Computed values

SrPtGeSi (Cmcm) / r2SCAN meta-GGA / ε_2 at 3 eV excluding the intraband (Drude) term 11 / ε_2 at 5 eV excluding the intraband (Drude) term 6.1
CuSc₂Sb (Amm2, orthorhombic) / r2SCAN meta-GGA / ε_2 at 3 eV excluding the intraband (Drude) term 11 / ε_2 at 5 eV excluding the intraband (Drude) term 11
CuRh₃Ni₄ (I4/mmm, tetragonal) / r2SCAN meta-GGA / ε_2 at 0.5 eV excluding the intraband (Drude) term 131 / ε_2 at 0.75 eV excluding the intraband (Drude) term 112 / ε_2 at 1 eV excluding the intraband (Drude) term 64 / ε_2 at 1.25 eV excluding the intraband (Drude) term 51 / ε_2 at 1.5 eV excluding the intraband (Drude) term 40 / ε_2 at 2 eV excluding the intraband (Drude) term 26
GaPd₆Ba₂Ge (C2/m, monoclinic) / r2SCAN meta-GGA / ε_2 at 0.5 eV excluding the intraband (Drude) term 39 / ε_2 at 0.75 eV excluding the intraband (Drude) term 31 / ε_2 at 1 eV excluding the intraband (Drude) term 18 / ε_2 at 1.25 eV excluding the intraband (Drude) term 18 / ε_2 at 1.5 eV excluding the intraband (Drude) term 17 / ε_2 at 2 eV excluding the intraband (Drude) term 17